[r2SCAN] monoclinic In3YLa2Se6 (space group C2/m): avg. distance from Y to its 6 NNs = 2.896 Å, avg. distance from La to its 6 NNs = 3.016 Å